## CaNbNO2 (P4mm)
r²SCAN results
single-crystal elastic constant C33: 89.10 GPa
single-crystal elastic constant C44: 40.30 GPa
Poisson's ratio from the Hill-averaged bulk and shear moduli: 0.295
vL (polycrystal): 6.225 km/s
transverse wave speed cT in a polycrystalline solid: 3.359 km/s
θD from elastic constants: 466.4 K

## MgLuCu3Ag (R3m)
GGA-PBEsol results
single-crystal elastic constant C33: 178.8 GPa
single-crystal elastic constant C44: 44.70 GPa
Poisson's ratio from the Hill-averaged bulk and shear moduli: 0.301
vL (polycrystal): 4.435 km/s
transverse wave speed cT in a polycrystalline solid: 2.364 km/s
θD from elastic constants: 313.7 K

## MoSn2 (I4/mcm)
GGA-PBEsol results
single-crystal elastic constant C33: 261.0 GPa
single-crystal elastic constant C44: 79.49 GPa
directionally averaged bare plasma frequency: 3.208 eV
ωp (basal plane): 3.407 eV
(ρλ)_avg over directions: 23.03 10⁻¹⁶ Ω m²
ρ0λ within the basal plane: 21.27 10⁻¹⁶ Ω m²

## ReAlSn (I4mm)
GGA-PBEsol results
single-crystal elastic constant C33: 305.4 GPa
single-crystal elastic constant C44: 152.5 GPa
Poisson's ratio from the Hill-averaged bulk and shear moduli: 0.217
vL (polycrystal): 5.529 km/s
transverse wave speed cT in a polycrystalline solid: 3.326 km/s
θD from elastic constants: 432.3 K

## Sc3Zn2Ga (P-3m1)
GGA-PBEsol results
single-crystal elastic constant C33: 190.4 GPa
single-crystal elastic constant C44: 42.12 GPa
Poisson's ratio from the Hill-averaged bulk and shear moduli: 0.260
vL (polycrystal): 5.410 km/s
transverse wave speed cT in a polycrystalline solid: 3.083 km/s
θD from elastic constants: 389.1 K

## GaAlSb2 (P-4m2)
r²SCAN results
single-crystal elastic constant C33: 85.49 GPa
single-crystal elastic constant C44: 42.22 GPa
Poisson's ratio from the Hill-averaged bulk and shear moduli: 0.247
empirically estimated Vickers hardness: 5.051 GPa
vL (polycrystal): 4.537 km/s
transverse wave speed cT in a polycrystalline solid: 2.631 km/s
lab value: Al0.5Ga0.5Sb (alloy, F-43m): Knoop hardness = 335 kgf/mm² (polycrystal)

## YVIr2Al (I-4m2)
GGA-PBEsol results
single-crystal elastic constant C33: 251.1 GPa
single-crystal elastic constant C44: 32.19 GPa
Poisson's ratio from the Hill-averaged bulk and shear moduli: 0.426

## In5Ga2P3Bi4 (R3m)
GGA-PBEsol results
single-crystal elastic constant C33: 82.35 GPa
single-crystal elastic constant C44: 14.40 GPa
Poisson's ratio from the Hill-averaged bulk and shear moduli: 0.349
vL (polycrystal): 3.171 km/s
transverse wave speed cT in a polycrystalline solid: 1.529 km/s
θD from elastic constants: 163.7 K